formula & space group & case & theory & result & observed \\
\hline
Cu$_9$Ge & #148 & - & r2SCAN & volumetric mass density 9.08 g/cc; decomposition energy ΔE$_d$ (compound minus competing phases) 5 meV per atom; E$_{coh}$ 3.89 eV atom⁻¹; density of states at the Fermi level 0.28 per eV per atom & - \\
Mn$_{12}$V$_8$C$_5$ & #47 & - & r2SCAN & volumetric mass density 6.10 g/cc; decomposition energy ΔE$_d$ (compound minus competing phases) 83 meV per atom; E$_{coh}$ 4.81 eV atom⁻¹; density of states at the Fermi level 0.49 per eV per atom & - \\
NbBa$_3$O$_6$ & #1 & - & r2SCAN & volumetric mass density 5.70 g/cc; decomposition energy ΔE$_d$ (compound minus competing phases) 93 meV per atom; E$_{coh}$ 5.82 eV atom⁻¹ & - \\
MnSnVO6 & Pca21 & - & r2SCAN+U+rVV10 & volumetric mass density 5.62 g/cc; decomposition energy ΔE$_d$ (compound minus competing phases) 68 meV per atom & - \\
WFeSrBaO$_6$ & #8 & - & r2SCAN+U & volumetric mass density 7.06 g/cc; decomposition energy ΔE$_d$ (compound minus competing phases) 12 meV per atom & - \\
SnTiMn$_2$Ba$_4$O$_{11}$ & #131 & - & r2SCAN & volumetric mass density 6.38 g/cc; decomposition energy ΔE$_d$ (compound minus competing phases) 55 meV per atom; E$_{coh}$ 5.55 eV atom⁻¹ & - \\
CuPdVP$_2$ & #11 & - & r2SCAN+rVV10 & volumetric mass density 6.90 g/cc; decomposition energy ΔE$_d$ (compound minus competing phases) 108 meV per atom; E$_{coh}$ 4.59 eV atom⁻¹; density of states at the Fermi level 0.42 per eV per atom & - \\
Ni$_9$Ge & #65 & - & r2SCAN & volumetric mass density 9.28 g/cc; decomposition energy ΔE$_d$ (compound minus competing phases) 23 meV per atom; E$_{coh}$ 4.65 eV atom⁻¹; density of states at the Fermi level 1.00 per eV per atom & - \\
Ga$_5$CaSi$_3$ & #11 & - & r2SCAN & volumetric mass density 4.34 g/cc; decomposition energy ΔE$_d$ (compound minus competing phases) 81 meV per atom; E$_{coh}$ 3.52 eV atom⁻¹; density of states at the Fermi level 0.21 per eV per atom & - \\
WSi$_2$O$_7$ & #131 & - & r2SCAN+rVV10 & volumetric mass density 3.64 g/cc; decomposition energy ΔE$_d$ (compound minus competing phases) 239 meV per atom; E$_{coh}$ 6.32 eV atom⁻¹ & - \\
SrCaNd2Co4 & Pm & - & r2SCAN & volumetric mass density 5.22 g/cc; decomposition energy ΔE$_d$ (compound minus competing phases) 74 meV per atom; density of states at the Fermi level 0.62 per eV per atom & - \\
CoYB$_2$O$_6$ & #60 & spin-unpolarized & r2SCAN+U & volumetric mass density 5.12 g/cc & - \\
InAg$_2$LaO$_4$ & #147 & spin-unpolarized & r2SCAN & volumetric mass density 6.81 g/cc; E$_{coh}$ 4.69 eV atom⁻¹ & - \\
SrBa$_2$Ge$_2$ & #127 & - & r2SCAN & volumetric mass density 4.73 g/cc; decomposition energy ΔE$_d$ (compound minus competing phases) 85 meV per atom; E$_{coh}$ 3.33 eV atom⁻¹; density of states at the Fermi level 0.95 per eV per atom & - \\
BaIn2BiSb & P2/m & - & r2SCAN+rVV10 & volumetric mass density 6.43 g/cc; decomposition energy ΔE$_d$ (compound minus competing phases) -5 meV per atom; E$_{coh}$ 3.18 eV atom⁻¹ & - \\
ZnBiLaO$_4$ & #29 & - & r2SCAN+rVV10 & volumetric mass density 7.49 g/cc; decomposition energy ΔE$_d$ (compound minus competing phases) 61 meV per atom; E$_{coh}$ 5.10 eV atom⁻¹ & - \\
Th2CoC2 & I4/mmm & - & r2SCAN+rVV10 & volumetric mass density 10.41 g/cc; E$_{coh}$ 7.00 eV atom⁻¹; density of states at the Fermi level 0.381 per eV per atom & - \\
Au$_3$YO$_3$ & #194 & - & r2SCAN & volumetric mass density 10.60 g/cc; decomposition energy ΔE$_d$ (compound minus competing phases) 301 meV per atom; E$_{coh}$ 4.46 eV atom⁻¹ & - \\
Gd$_4$KH$_3$Br$_8$ & #25 & - & r2SCAN & volumetric mass density 4.76 g/cc; decomposition energy ΔE$_d$ (compound minus competing phases) 38 meV per atom; E$_{coh}$ 3.88 eV atom⁻¹ & - \\
PdTe$_4$ & #14 & - & r2SCAN+rVV10 & volumetric mass density 7.27 g/cc; decomposition energy ΔE$_d$ (compound minus competing phases) 92 meV per atom; E$_{coh}$ 3.01 eV atom⁻¹; density of states at the Fermi level 0.41 per eV per atom & - \\
W$_7$Se$_{10}$S$_{12}$ & #1 & - & r2SCAN+rVV10 & volumetric mass density 6.05 g/cc; decomposition energy ΔE$_d$ (compound minus competing phases) 34 meV per atom; E$_{coh}$ 4.83 eV atom⁻¹ & - \\
WBe$_3$N$_4$ & #31 & - & r2SCAN & volumetric mass density 6.23 g/cc; decomposition energy ΔE$_d$ (compound minus competing phases) -10 meV per atom; E$_{coh}$ 5.79 eV atom⁻¹ & - \\
calcium metaborate(II) & - & - & r2SCAN & volumetric mass density 2.89 g/cc; decomposition energy ΔE$_d$ (compound minus competing phases) -11 meV per atom; E$_{coh}$ 6.59 eV atom⁻¹ & density = 2.88 g/cm³ (calciborite, measured specific gravity) \\
Cu$_3$LaO$_6$ & #137 & - & r2SCAN & volumetric mass density 6.65 g/cc; decomposition energy ΔE$_d$ (compound minus competing phases) 111 meV per atom; E$_{coh}$ 4.61 eV atom⁻¹; density of states at the Fermi level 0.17 per eV per atom & - \\
Pd2HfTaSe6 & P-1 & - & r2SCAN+rVV10 & volumetric mass density 7.68 g/cc; decomposition energy ΔE$_d$ (compound minus competing phases) 47 meV per atom; E$_{coh}$ 4.89 eV atom⁻¹; density of states at the Fermi level 0.09 per eV per atom & - \\
KLi2AlSi4O10F2 & C2 & - & r2SCAN+rVV10 & volumetric mass density 2.88 g/cc; decomposition energy ΔE$_d$ (compound minus competing phases) -23 meV per atom; E$_{coh}$ 5.99 eV atom⁻¹ & KLi2AlSi4O10F2 (polylithionite-1M, C2/m): density = 2.823 g/cm³ (calculated from X-ray cell) \\
SnSc$_2$Se$_5$ & #15 & - & r2SCAN+rVV10 & volumetric mass density 4.98 g/cc; decomposition energy ΔE$_d$ (compound minus competing phases) 112 meV per atom; E$_{coh}$ 4.46 eV atom⁻¹ & - \\
Ta$_4$TiGa$_4$Sr$_7$O$_{24}$ & #1 & - & r2SCAN & volumetric mass density 6.90 g/cc; E$_{coh}$ 6.19 eV atom⁻¹ & - \\
FeCo$_2$Ge & #63 & - & r2SCAN & volumetric mass density 8.75 g/cc; decomposition energy ΔE$_d$ (compound minus competing phases) 44 meV per atom; E$_{coh}$ 4.66 eV atom⁻¹; density of states at the Fermi level 0.19 per eV per atom & - \\
Sn$_2$Ag & #140 & spin-unpolarized & r2SCAN+rVV10 & volumetric mass density 8.22 g/cc; E$_{coh}$ 3.26 eV atom⁻¹; density of states at the Fermi level 0.384 per eV per atom & - \\
Mg$_3$SbP & #185 & - & r2SCAN+rVV10 & volumetric mass density 2.97 g/cc; decomposition energy ΔE$_d$ (compound minus competing phases) 19 meV per atom; E$_{coh}$ 2.99 eV atom⁻¹ & - \\
V$_6$LiO$_{15}$ & #8 & - & r2SCAN & volumetric mass density 3.46 g/cc; E$_{coh}$ 5.78 eV atom⁻¹; density of states at the Fermi level 0.11 per eV per atom & - \\